RbAgSiTe3 (P213) by r²SCAN+rVV10 -> E_form -0.37 eV per atom
RbKPt (Pnma) by DD-RSH-CAM with spin-orbit coupling -> calculated minimum direct energy gap less the fundamental gap with the dielectric-dependent range-separated hybrid DD-RSH-CAM 0.00 eV
Zr4Ni4GaGe2As (I-42m) by r2SCAN -> elastic shear modulus 85 GPa, modulus of elasticity in tension 214 GPa
LiZnGaGeP2S2 (P-42_1m) by HSE06 -> calculated Eg 2.60 eV
TmHO (R-3m) by HSE06 (remark: 4f levels left out) -> calculated lowest direct bandgap 5.02 eV, calculated band gap with SOC 4.07 eV
Zr4Si7 (P-4m2) by r2SCAN -> K0 133 GPa
chromium niobate (111) surface (Pbcn) by r²SCAN+U -> surface formation energy 1.31 J/m²
Pt5BeSi2 (P4/nmm) by r2SCAN -> K0 225 GPa
MnIrAl4 (Pmmm), NM calculation by r2SCAN -> crystal density 7.32 g/cm3, E_coh 4.58 eV per atom, electronic density of states at the Fermi level N(EF) 0.576 per eV per atom
LuTaB4 (0001) surface (P6/mmm) by r2SCAN -> surface formation energy 3.20 J/m²
gallium selenate (R-3) by HSE06 -> E_form -0.96 eV per atom [lab value: Ga2(SeO4)3 (phase not stated): formation enthalpy = -472.8 kcal/mol, or -1.206 eV/atom (298 K)]
Y2BiO2 (100) surface (Cmce) by r²SCAN+rVV10 -> surface formation energy 1.28 J/m²
Hf2Si3 (Pmmn) by phonons alone in r²SCAN, at 300 K -> r2SCAN electron mean free path at 300 K 10.1 nm
BaGaAlO4 (P2_1) by r2SCAN -> net spin moment 0.00 μB per atom
Ti4N4IBr3 (P4mm) by r2SCAN -> net spin moment 0.00 μB per atom
Cu2CoAlO4 (P-3m1) by r2SCAN -> calculated Eg 1.37 eV
CsBiO3 (P6_3/mmc) by HSE06 -> calculated Eg 2.82 eV
ZnAl2SnN4 (I-42m) by HSE06 with spin-orbit coupling where it matters, at 300 K -> HSE06 density-of-states hole mass mdh 2.20 m₀
Mg8Ni3O12 (P3112), temperature: 300 by Boltzmann equation in PET-OMat, on a structure that the potential relaxed and DFT didn't -> average lattice thermal conductivity at 300 K from the Boltzmann transport equation with a machine-learned potential 5.05 W m-1 K-1, κph at 300 K along the most thermally conductive direction, from the BTE using a machine learning potential (MLP) 5.94 W m-1 K-1, κL along the lowest-κ direction at 300 K (MLIP, BTE) 3.28 W m-1 K-1, lattice thermal conductivity anisotropy ratio κ_max/κ_min at 300 K (BTE, machine-learned potential) 1.81, isotopically pure mean κL at 300 K (MLIP, BTE) 5.09 W m-1 K-1, avg. phonon linewidth/frequency (300 K, BTE, ML potential) 2.17 %
BeCo2O4 (P6_3mc) by r2SCAN -> net spin moment 0.00 μB per atom
CoBe4 (I4/m) by r2SCAN -> crystal density 3.88 g/cm3, signed distance to the hull of all other phases (positive above) 28 meV atom⁻¹, E_coh 4.13 eV per atom, electronic density of states at the Fermi level N(EF) 0.24 per eV per atom
vanadium monoxide (P6_3/mmc), double counting: following, bands: r2scan, kelvin: 600, wavelength: 633 by r²SCAN+DMFT at 600 K with no U on the anions, paramagnetic, at long wavelengths -> static electronic refractive index (DFT+DMFT) 2.80
delafossite CuRhO2 (R-3m), temperature: 300, mass of: O, mass: 32.0 by Boltzmann equation in r²SCAN+U, with O's mass set to 32 -> Tr(κph)/3 at T = 300 K from the phonon Boltzmann equation at the r2SCAN+U level, with one atomic species assigned a different mass 55.25 W m-1 K-1, maximum directional κ_lat at T = 300 K from the phonon BTE with r²SCAN+U force constants and an artificial mass for one element 57.66 W m-1 K-1, κ_lat along the lowest-conductivity axis (T = 300 K, BTE, r²SCAN+U, mass of one atomic species changed) 50.43 W m-1 K-1, ratio of highest to lowest directional lattice thermal conductivity at 300 K from the Boltzmann transport equation with r2SCAN+U and a modified atomic mass for one element 1.14, directionally averaged lattice thermal conductivity of the isotopically pure crystal at 300 K from the Boltzmann transport equation using r²SCAN+U, with an altered atomic mass for one element 56.09 W m-1 K-1, r2SCAN+U BTE mode-averaged phonon linewidth normalized by frequency at 300 K with mass substitution on one element 0.76 %
HfGe4S6 (P-1) by an optimally tuned hybrid (PBE-based) -> tuned short-range Hartree–Fock exchange fraction 24.1 %, spread Ω of the Wannier function used in the optimal tuning 3.89 Å²
GaSiSe (R-3m) by r²SCAN+D4 -> net spin moment 0.00 μB per atom
Li6BaBi2Te (R3m), temperature: 600, bands: hse06, carriers: electrons, doping: 19 by perturbation theory (r²SCAN) -> optical dielectric constant (AMSET input) 8.7
Ti2CoCuSn2 (P-4m2) by r2SCAN -> net spin moment 0.00 μB per atom
NiGe2 (Fm-3m), (211) surface, no spin by r2SCAN -> surface formation energy 0.97 J/m²
Mg2In4Se3S5 (R3m) by r²SCAN+rVV10 -> elastic shear modulus 25 GPa, modulus of elasticity in tension 66 GPa
Mg2Ti6Zn (Fmmm) by r²SCAN+rVV10 -> E_form -0.02 eV per atom
BeGaNS (Pca2_1) by HSE06 with spin-orbit coupling where it matters, at 300 K -> electron density-of-states effective mass (HSE06) 0.33 m₀
YSbSe3 (Pnma) by TASK -> calculated Eg,dir^TASK − Eg,fund^TASK 0.08 eV